| Formula | Case | Functional | Remark | Result |
|---|---|---|---|---|
| amorphous InGaZnO₄ generated with a cooling rate of 270 K/ps | Zn atom (with a share of the trapped electrons; neighbours O at 1.89, 1.94 and 2.07 Å; nearest metal In at 2.50 Å; 3.5 Å from the defect) at interstitial H (charge -1; as a hydroxyl; nearest metals Ga at 2.5 Å, Zn at 2.6 Å, Ga at 2.6 Å, In at 2.8 Å and Ga at 3.0 Å) | r2SCAN ΔSCF | not checked against measurements; a learned potential made the glass; metals trap two of the electrons, and in HSE06 such forms are almost never as stable as charge +1; includes a lasting rearrangement of the glass; without the cell's charged background, about 0.2 eV higher per unit of positive charge | Zn 2p core-level shift (CLS) from the mean Zn binding energy in the pristine film -0.35 eV |
| α-cristobalite SiO₂(101) surface with 4.9 single silanol groups per nm² | N atom (in BClH2N; bonded to 2 H and B; accepting an H bond from O, donating an H bond to O) of the adsorbed product of the step O-BCl2* + NH3 → O-BCl(NH2)* + HCl (earlier: BCl3 binds at O-H and loses Cl as HCl), coverage 0.61 per nm² | HSE06 ΔSCF on r2SCAN+rVV10 geometries | its lab check passed, but had no case like this; the product may have lower forms | N 1s core-electron binding energy (CEBE) from the adsorbate-free substrate's vacuum level on a scale anchored to one measured line 405.13 eV |